Calculated properties

When SiH₃Br on Mo(111) is calculated with detailed balance with unit sticking on rev-vdW-DF2 (remark: this method missed its lab check on binding energies), the desorption rate constant at 200 °C, log10(k/s⁻¹) is -6.2, the desorption rate constant at 300 °C, log10(k/s⁻¹) is -2.3 and the desorption rate constant at 400 °C, log10(k/s⁻¹) is 0.3.
When Al(CH₃)Br₂/γ-TiAl(110) (Al-terminated) is calculated with detailed balance with unit sticking on optB88-vdW//rev-vdW-DF2 (remark: the same calculation in rev-vdW-DF2 missed its lab check on binding energies; some starts fell apart, so it may be short-lived), the desorption rate constant at 200 °C, log10(k/s⁻¹) is -1.1, the desorption rate constant at 300 °C, log10(k/s⁻¹) is 2.0 and the desorption rate constant at 400 °C, log10(k/s⁻¹) is 4.2.
When AlCl on Ru(0001) is calculated with detailed balance with unit sticking on RPBE//rev-vdW-DF2 (remark: the same calculation in rev-vdW-DF2 missed its lab check on binding energies), the desorption rate constant at 200 °C, log10(k/s⁻¹) is -11.7, the desorption rate constant at 300 °C, log10(k/s⁻¹) is -7.0 and the desorption rate constant at 400 °C, log10(k/s⁻¹) is -3.7.
When AlH₂(CH₂CHCH₂)/RhAl(110) with mixed Al/Rh termination is calculated with detailed balance with unit sticking on RPBE//rev-vdW-DF2 (remark: the same calculation in rev-vdW-DF2 missed its lab check on binding energies), the desorption rate constant at 200 °C, log10(k/s⁻¹) is -8.8, the desorption rate constant at 300 °C, log10(k/s⁻¹) is -4.5 and the desorption rate constant at 400 °C, log10(k/s⁻¹) is -1.4.
We ran detailed balance with unit sticking on RPBE//rev-vdW-DF2 on CH₃CCH adsorbed on the Si-terminated Mo₅Si₃(110) surface (remark: the same calculation in rev-vdW-DF2 missed its lab check on binding energies) and found that its desorption rate constant at 200 °C, log10(k/s⁻¹) is -0.4, its desorption rate constant at 300 °C, log10(k/s⁻¹) is 2.7 and its desorption rate constant at 400 °C, log10(k/s⁻¹) is 5.0.
We ran detailed balance with unit sticking on rev-vdW-DF2 on a cyclo[CH(SiH₃)CHCHCHCH] adsorbate on IrSi(011) with Si termination (axes b < a < c) (remark: this method missed its lab check on binding energies; some starts fell apart, so it may be short-lived) and found that its desorption rate constant at 200 °C, log10(k/s⁻¹) is 1.3, its desorption rate constant at 300 °C, log10(k/s⁻¹) is 4.3 and its desorption rate constant at 400 °C, log10(k/s⁻¹) is 6.4.
We ran detailed balance with unit sticking on RPBE//rev-vdW-DF2 on HCN adsorbed on Si/Ti-terminated C54-TiSi2(131) (axes a < b < c) (remark: the same calculation in rev-vdW-DF2 missed its lab check on binding energies; the surface itself rearranges) and found that its desorption rate constant at 200 °C, log10(k/s⁻¹) is 3.7, its desorption rate constant at 300 °C, log10(k/s⁻¹) is 6.0 and its desorption rate constant at 400 °C, log10(k/s⁻¹) is 7.6.
We ran detailed balance with unit sticking on RPBE//rev-vdW-DF2 on SiH4 adsorbed on Mo/Si-terminated tetragonal MoSi2(110) (remark: the same calculation in rev-vdW-DF2 missed its lab check on binding energies) and found that its desorption rate constant at 200 °C, log10(k/s⁻¹) is 9.0, its desorption rate constant at 300 °C, log10(k/s⁻¹) is 10.2 and its desorption rate constant at 400 °C, log10(k/s⁻¹) is 10.9.
When CO2 adsorbed on Rh(211) is calculated with detailed balance with unit sticking on r²SCAN+rVV10//rev-vdW-DF2 (remark: the same calculation in rev-vdW-DF2 missed its lab check on binding energies; the slab's lower magnetic state isn't used), the desorption rate constant at 200 °C, log10(k/s⁻¹) is 5.5, the desorption rate constant at 300 °C, log10(k/s⁻¹) is 7.4 and the desorption rate constant at 400 °C, log10(k/s⁻¹) is 8.7.
When AlH₂(CH₃)/θ-CuAl₂(001) (Al-terminated) is calculated with detailed balance with unit sticking on RPBE//rev-vdW-DF2 (remark: the same calculation in rev-vdW-DF2 missed its lab check on binding energies), the desorption rate constant at 200 °C, log10(k/s⁻¹) is 2.1, the desorption rate constant at 300 °C, log10(k/s⁻¹) is 4.7 and the desorption rate constant at 400 °C, log10(k/s⁻¹) is 6.5.
When the C(CHCH₃)CHCHCHCH ring adsorbed on Ir(211) is calculated with detailed balance with unit sticking on rev-vdW-DF2 (remark: this method missed its lab check on binding energies), the desorption rate constant at 200 °C, log10(k/s⁻¹) is -22.5, the desorption rate constant at 300 °C, log10(k/s⁻¹) is -15.2 and the desorption rate constant at 400 °C, log10(k/s⁻¹) is -10.1.
We ran detailed balance with unit sticking on optB88-vdW//rev-vdW-DF2 on N(CH₃)₃/NiAl(110) with mixed Al/Ni termination (remark: the same calculation in rev-vdW-DF2 missed its lab check on binding energies) and found that its desorption rate constant at 200 °C, log10(k/s⁻¹) is 6.1, its desorption rate constant at 300 °C, log10(k/s⁻¹) is 7.9 and its desorption rate constant at 400 °C, log10(k/s⁻¹) is 9.2.